Simulation summary

crystal	symmetry	method	result
monoclinic KTiSnCl6 (potassium titanium tin chloride)	No. 15	r2SCAN+U+rVV10 shifted to the HSE06 gap	index of refraction for c-polarized light (589 nm) 1.84; a-axis refractive index at 589 nm 1.97; b-axis refractive index at 589 nm 2.05
orthorhombic BiHgInS4 (bismuth mercury indium sulfide)	No. 74	r2SCAN+rVV10 shifted to the HSE06 gap	a-axis refractive index at 589 nm 3.52; b-axis refractive index at 589 nm 3.33; index of refraction for c-polarized light (589 nm) 3.42
tetragonal Os2NbTaLi2Si2	No. 115	r2SCAN shifted to the HSE06 gap	ordinary refractive index at 589 nm 5.82; index of refraction for c-polarized light (589 nm) 5.84
rhombohedral LaAg3S3 (lanthanum silver sulfide)	No. 148	r2SCAN shifted to the HSE06 gap	ordinary refractive index at 589 nm 2.80; index of refraction for c-polarized light (589 nm) 2.87